DFT results

| Compound | Space group | Functional | E_f [eV atom⁻¹] |
|---|---|---|---|
| Tm3NbO7 | Amm2 | DFT (PBE) | -3.3 |
| Ti6ZnSn | P-6m2 | DFT (r2SCAN) | -0.2 |
| Li2NiMnO4 | P2 | r2SCAN+U | -1.9 |
| Li7LaGe2 | R-3m | r2SCAN+rVV10 | -0.4 |